DFT results

step in which adsorbed Al(C2H5)3F and adsorbed RuF4 react to give adsorbed Al(C2H5)2F and adsorbed Ru(C2H5)F4 on Al-terminated RuAl(100)
functional: rev-vdW-DF2
remark: the barrier may be too low, as DFT didn't follow the whole path
Al–C distance in the transition state, breaking bond: 2.28 Å
r(C···Ru) of the newly forming bond in the transition structure: 2.41 Å
modulus of the imaginary harmonic frequency of the transition structure on a rigid slab: 441 cm^-1
net adsorbate charge at the transition state from Bader analysis: -3.33 e
ZPE correction to the forward barrier: 0.00 eV

Ni5Ge3 [No. 15], DFT structure at the r2SCAN level, a axis longest and c shortest
functional: LAK + Boltzmann transport with a constant mean free path
remark: the same calculation in r2SCAN missed its lab check
direction-averaged ordinary low-field Hall coefficient RH at 295 K (negative for electrons): 0.615 ×10⁻¹⁰ m³/C

interstitial H near the interface of amorphous SiO2 on amorphous InGaZnO4, 6.0 Å into the amorphous InGaZnO4 from interface 2, bonded to 1 O at charge +1, bonded to 1 In + 1 Zn at charge -1, Fermi level at the VBM of amorphous InGaZnO4, against H2 molecules
functional: HISS
remark: one site in one model; not converged with the cell's size; not checked against measurements
E_f (q = -1): 4.66 eV

Cl-covered Ge(110), reaction H2(g) + Cl* → H* + HCl(g) (exchange with a surface group; the two bonds swap partners) at a surface Ge atom, 1.36 nm² cell
functional: HSE06-D3(BJ)//r2SCAN+rVV10
remark: not checked against measurements; a higher saddle may lie on the way; includes the strain of a crowded layer
activation energy from the adsorbed state: 1.80 eV
TS energy vs. separated reactants: 1.79 eV
Ea,rev (from adsorbed products): 1.84 eV

(0001) slab in vacuum with 3 cation layers cleaved from bulk wurtzite GaN (space group P6_3mc), (2×2) surface cell of 35 Å², F⁻ added to the positive face and H⁺ to the negative face, 3 of each
functional: r2SCAN+rVV10
remark: not checked against measurements; rough, as the bare film leaves this phase
HF adsorption energy per pair of charges placed on the faces, relative to the clean slab (negative if exothermic): -2.764 eV

α-cristobalite SiO2 (101) with silanol number αOH = 4.9 nm⁻² (single silanols), Si atom (in a molecule with no bond to the surface; bonded to O and 3 C) of intact adsorbed SiMe3(OEt), surface coverage 0.61 nm⁻²
functional: r2SCAN on r2SCAN+rVV10 geometries
Bader atomic charge q(Si) in the electronic ground state: 2.90 e
net Bader charge of the core-ionized silicon atom, core-hole charge included: 2.16 e
Bader electron gain ΔN of the adsorbate in response to core ionization (overestimates the transferred charge): 0.05

bare Pt(111) surface, reaction MoCl5 → MoCl4* + Cl* at a full inhibitor layer of ethanol (bound by EtOH → C2H5O* + ½ H2; 4.2 per nm²), cell footprint 1.67 nm²
functional: rev-vdW-DF2//r2SCAN+rVV10
remark: not checked against measurements; from a constrained structure, not a true saddle; the reference layer relaxed to a lower form
apparent activation energy relative to the separated reactants: -0.48 eV
activation barrier from the adsorbed state: 0.31 eV
TS energy on the inhibited surface relative to that on the uninhibited surface, each at its best site: 1.88 eV

gas-phase reaction Y(iPr-fmd)3 → Y(iPr-fmd)2 + iPr-fmd, iPr-fmd: N,N'-diisopropylformamidinato
functional: ωB97M-V//PBE0-D3(BJ)
remark: not checked against measurements; the functionals disagree widely
bond dissociation energy at 298 K (as an enthalpy): 523.1 kJ mol⁻¹
ΔG (298 K, 1 bar): 448 kJ mol⁻¹
ΔG (500 K, 1 bar): 394 kJ mol⁻¹
ΔG (700 K, 1 bar): 340 kJ mol⁻¹

reaction Ru(PhEt)(chd)* + O* → Ru(cyclo[CH2CHCHCHCHCH])(PhEt)* + OH* on Ru(10-15), PhEt: ethylbenzene, chd: 1,3-cyclohexadiene
functional: rev-vdW-DF2
remark: this method puts whole depositions too far uphill; a bond is so stretched that an adsorbate may be little more than its pieces
reaction energy at infinite separation of the adsorbed species: -0.05 eV

[Pt(NO3)(H2O)3]+ (solvent: water), square planar, singlet, ligand bound by 1 O; ligand, in any protonation state: nitrate
functional: ωB97M-V/SMD//B3LYP-D4 with no outer waters
Pt-O(ligand) bond order (Wiberg): 0.41
lowest Pt–H2O bond order (Wiberg): 0.36
maximum Pt–OH₂ Wiberg bond index: 0.39

interstitial-type O defect near the boundary of non-crystalline HfO2 on non-crystalline InGaZn4O7, z = 1.2 Å into a-HfO2 (z = 0 at interface 1), nearest bonded atoms 2 O at q = +2, 2 Hf and 1 Zn at q = -2
functional: HSE
remark: one site in one model
total spin magnetic moment (q = +1): 1 μ_B
closest-neighbor bond length of the O atom, to another O, charge state +1: 1.432 Å
intrinsic atomic orbital (IAO) partial charge of O in charge state +1: -0.49 e
max. Hirshfeld spin per atom (O, q = +1): 0.61 μ_B

pre-reaction complex of the gas-phase protolysis NiCl2 + N2H4 → Ni(NH2NH)Cl + HCl, S = 1
functional: PW6B95-D3(BJ)//ωB97X-D3(BJ)
remark: not checked against measurements
ΔH(298 K) relative to separated reactants: -125.4 kJ mol⁻¹